Computed values

With PBE, we obtain for trigonal Cs<sub>4</sub>EuSi<sub>2</sub>Te<sub>6</sub> [P-31m, no. 162] a total magnetic moment per atom of 0.54 Bohr magnetons per atom.
With r²SCAN+rVV10, we obtain for monoclinic lithium bismuth oxide LiBiO<sub>2</sub> [Cc, no. 9] a total magnetic moment per atom of 0.00 Bohr magnetons per atom.